Calculated properties

When tetragonal SrCu2S2 (I4_1/amd) is calculated with r²SCAN, the mass density is 4.19 g/cc, the E_hull (compound itself excluded from the hull) is 42 meV per atom and the crystal binding energy relative to isolated atoms is 4.18 eV/atom.
When Li2Ti2NbN5 (C2/c) (no spin) is calculated with r²SCAN, the mass density is 3.98 g/cc and the crystal binding energy relative to isolated atoms is 5.69 eV/atom.
When monoclinic Zn3O2(CO3) (C2) is calculated with r²SCAN+rVV10, the mass density is 5.10 g/cc, the E_hull (compound itself excluded from the hull) is 47 meV per atom and the crystal binding energy relative to isolated atoms is 4.60 eV/atom.
We ran r²SCAN+rVV10 on monoclinic TiTa2O7 (P2_1/c) and found that its mass density is 7.57 g/cc, its E_hull (compound itself excluded from the hull) is 29 meV per atom and its crystal binding energy relative to isolated atoms is 7.33 eV/atom.
We ran r²SCAN on monoclinic Au5BO4 (P2_1/c) and found that its mass density is 11.98 g/cc, its E_hull (compound itself excluded from the hull) is 66 meV per atom, its crystal binding energy relative to isolated atoms is 4.10 eV/atom and its Fermi-level density of states is 0.12 per eV per atom.
When orthorhombic Mg2Cd3S5 (Imm2) is calculated with r²SCAN, the mass density is 3.74 g/cc, the E_hull (compound itself excluded from the hull) is 14 meV per atom and the crystal binding energy relative to isolated atoms is 3.28 eV/atom.
When triclinic PtSi2As4 (P1) (spin polarization neglected) is calculated with r²SCAN+rVV10, the mass density is 6.18 g/cc and the crystal binding energy relative to isolated atoms is 4.30 eV/atom.
When tetragonal strontium hydride iodide (P4/nmm) is calculated with r²SCAN, the mass density is 4.36 g/cc, the E_hull (compound itself excluded from the hull) is -41 meV per atom and the crystal binding energy relative to isolated atoms is 3.16 eV/atom. In experiments on SrHI (P4/nmm), the density is 4.43 g/cm³ (PbClF type, 298 K).
We ran r²SCAN+U on Cr2NbO6 (Pbcn) and found that its mass density is 5.28 g/cc and its E_hull (compound itself excluded from the hull) is 19 meV per atom.
We ran r²SCAN on BaGeO2(SO4) (P-1) and found that its mass density is 4.30 g/cc, its E_hull (compound itself excluded from the hull) is 62 meV per atom and its crystal binding energy relative to isolated atoms is 5.06 eV/atom.
When tetragonal Au2WSiTe5 (P-4m2) is calculated with r²SCAN+rVV10, the mass density is 9.03 g/cc, the E_hull (compound itself excluded from the hull) is 350 meV per atom, the crystal binding energy relative to isolated atoms is 3.48 eV/atom and the Fermi-level density of states is 0.50 per eV per atom.
We ran r²SCAN on triclinic Na2LiVO4 (P-1) and found that its mass density is 2.58 g/cc and its crystal binding energy relative to isolated atoms is 4.84 eV/atom.
We ran r²SCAN on tetragonal BaYZrPdAu (P4/nmm) and found that its mass density is 7.97 g/cc, its E_hull (compound itself excluded from the hull) is 95 meV per atom, its crystal binding energy relative to isolated atoms is 4.47 eV/atom and its Fermi-level density of states is 0.58 per eV per atom.
When orthorhombic Ga3S4 (Cmcm) is calculated with r²SCAN+rVV10, the mass density is 3.49 g/cc, the E_hull (compound itself excluded from the hull) is 21 meV per atom and the crystal binding energy relative to isolated atoms is 3.84 eV/atom.
When tetragonal LaSn3Si3 (P4/nmm) is calculated with r²SCAN, the mass density is 5.85 g/cc, the E_hull (compound itself excluded from the hull) is 246 meV per atom, the crystal binding energy relative to isolated atoms is 4.03 eV/atom and the Fermi-level density of states is 0.49 per eV per atom.
When monoclinic ZnCoB2O5 (C2/c) is calculated with r²SCAN+U, the mass density is 4.10 g/cc.